Task: estimate the DFT-PBE result for ordered Ta0.5Nb0.5P(010) (Pc, no. 7) (14.1 Å film) (remark: doubtful: it includes the strain energy of another functional's geometry).
Answer: surface energy 2.29 J/m2